DFT results

Crystal & Symmetry & Case & Functional & Result \\
\hline
ScMnFe4 & F-43m & Mo substituting for Fe, 3.12% Mo & GGA-PBEsol & density of states within about 0.4 eV of the Fermi level 1.006 states/eV per atom; spin polarisation near the Fermi level 25.01 %; net spin moment of the cell 73.63 μB; largest spin moment on one atom 3.251 μB \\
BaRh$_2$In & R$\bar{3}$m & - & BEEF-vdW & density of states within about 0.2 eV of the Fermi level 0.758 states/eV per atom; mean Fermi velocity 3.581 10⁵ m/s \\